Calculated properties

N on O's site near the interface of amorphous HfO2 on amorphous In2O3 (5.5 Å into the amorphous In2O3 from interface 1) was studied in hybrid DFT (HSE06) (remark: one site in one model; shallow levels aren't counted; includes a wider rearrangement of the stack; a more oxidized form may be more stable), where its stable defect charge from VBM to CBM of amorphous In$_{2}$O$_{3}$ equals 5 e.